First-principles data

r2SCAN+D3(BJ) run on As2 B1 Cs3 (No. 15) (remark: doubtful: it includes the strain energy of another functional's geometry) finished: formation energy from the elements = -0.54 eV atom⁻¹
r2SCAN run on Ni1 P1 S1 (No. 14) finished: calculated electronic band gap = 0.00 eV
LDA run on Cs1 P1 S1 Se2 (No. 71), (110) slab, 11.4-Å-thick slab finished: electron affinity (EA) = 3.43 eV
HSE06 run on Au1 Cs5 O2 Se1 (No. 123) finished: calculated largest energy gap near the Fermi level = 2.203 eV, calculated gap between the highest occupied and lowest unoccupied levels = 2.203 eV
PBEsol run on La2 Ni1 O6 Zn1 (No. 12), neutral missing oxygen atom (5-fold site), 40-atom simulation cell finished: calculated gap between the highest occupied and lowest unoccupied levels = 0.000 eV
r2SCAN run on Co1 Ga1 Nb1 Rh1 (No. 119), neutral missing gallium atom, 32-atom simulation cell finished: density of electronic states g(E) within roughly 0.4 eV on either side of the Fermi level = 0.441 states/eV per atom
PBEsol run on Cu2 Ti1 (No. 194) finished: total magnetic moment per atom = 0.43 μB/atom
BEEF-vdW run on Fe2 Mn1 Ni2 Pd1 (No. 123), (110) slab, 3.7-Å-thick slab (remark: doubtful) finished: degree of spin polarisation around EF = -59.53 %
r2SCAN run on Au2 Ca1 Pd3 (No. 191) finished: formation energy from the elements = -0.49 eV atom⁻¹
r2SCAN+SOC run on Al1 Ge3 Pt4 Sr2 (No. 115) finished: density of electronic states g(E) within roughly 0.4 eV on either side of the Fermi level = 0.513 states/eV per atom
r2SCAN run on Mg3V2O8 (R-3m) finished: formation energy from the elements = -2.82 eV atom⁻¹
HSE03+SOC run on Hf2PtSi2 (P4/mbm), (100) surface, 6.3 Å film (remark: doubtful: this k-mesh is coarse for a metal) finished: IP = 4.01 eV
HSE06 run on ordered Cd0.8Hg0.2Se (No. 119), (100) slab, 4.3-Å-thick slab finished: surface energy σ = 0.22 J m-2
PBEsol run on Ge1 Mn3 Sn2 (No. 191) finished: density of electronic states g(E) within roughly 0.4 eV on either side of the Fermi level = 0.721 states/eV per atom, degree of spin polarisation around EF = 0.35 %, largest on-site spin moment = 2.293 Bohr magnetons
PBEsol run on Pt4PdCu7 (P-3m1), Mn substituting for Cu (site 1 of 4), 3.57% Mn finished: density of electronic states g(E) within roughly 0.4 eV on either side of the Fermi level = 0.423 states/eV per atom, degree of spin polarisation around EF = -0.96 %, total spin magnetic moment of the cell = 4.153 Bohr magnetons, largest on-site spin moment = 3.762 Bohr magnetons
PBEsol run on Fe1 Nb2 (No. 139) finished: total magnetic moment per atom = 0.23 μB/atom